Computed values

| Compound | Case | Theory | Remark | log10 of the forward rate constant in s⁻¹ at 200 °C | log10 of the forward rate constant in s⁻¹ at 300 °C | log10 of the forward rate constant in s⁻¹ at 400 °C |
|---|---|---|---|---|---|---|
| CH3CH(CH3)OH* → CH3CH(CH2)OH* + H* on Ru(0001) with 1.9 chd per nm² | 1.59 nm² cell, chd: 1,3-cyclohexadiene | harmonic transition-state theory on r²SCAN+rVV10//rev-vdW-DF2 | the same calculation in rev-vdW-DF2 missed its lab check on clean surfaces' barriers; may be too fast, as any rise to the separated fragments isn't counted | 5.9 | 7.0 | 7.8 |
| ligand dissociation step on Rh(211) (BH2OC(CF3)(CHC(CF3)(O))* → hfac* + BH2*) | hfac: hexafluoroacetylacetonate | harmonic transition-state theory on rev-vdW-DF2 | this method missed its lab check on barriers; a lower, chelated state may have been missed | -0.5 | 1.9 | 3.6 |